Simulation summary

compound & system & theory & remark & NQCC C_Q for ¹⁷O [MHz] \\
\hline
low-density a-InGaZnO4 model with ρ = 5.24 g·cm⁻³ & O atom (bonded to 4 In at 2.06 to 2.64 Å), non-defective cell, melt-quench realization 3 & LAK on r2SCAN geometries & such values missed their lab check; a learned potential made the glass & 2.39 \\